Simulation summary

Zr2Ru3In (No. 123) was studied in DFT (r2SCAN), where its basal-plane resistivity due to electron-phonon scattering at room temperature equals 9.007 μΩ-cm, its e-ph resistivity at room temperature (I ∥ c) equals 9.419 μΩ-cm, its electron-phonon coupling constant λ equals 0.211 and its average distance an electron travels between collisions at room temperature equals 18.86 nm.
RbHS (P21/m) (-0.75% biaxial strain in the (010) plane) was studied in DFT (r2SCAN), where its longest S–X distance (X = first-shell neighbor) equals 1.344 Å.
CdB2SiO6 (No. 148) was studied in DFT (PBEsol), where its static dielectric constant κ equals 9.
Cu3PSSe3 (Cm) was studied in hybrid DFT (HSE06), where its computed bandgap equals 1.5 eV.
Within MACE-MPA-0 (machine-learned potential), rhombohedral perovskite LaCrO3 (remark: not the ground state) is found to have a maximum phonon frequency at Γ (simulation cell) of 640.3 cm-1.
Cs2Sn2Cl5I (No. 38) (+2% biaxial strain in the (001) plane, other dimensions held) was studied in DFT (PBEsol), where its lowest optical phonon frequency at Γ (imaginary shown as negative) equals -72.03 cm-1.
Within DFT (PBEsol), 2H-BaNiO3 (No. 194) (+3% biaxial strain in the (0001) plane, other dimensions held) (remark: without LO-TO splitting) is found to have a maximum zone-center phonon frequency (no LO-TO splitting) of 625 cm-1.
Within r²SCAN+D3(BJ), PtTe (No. 166) (+1.6% biaxial strain in the (0001) plane) is found to have an ε_⊥ (normal to the (0001) plane) of -2.072 %.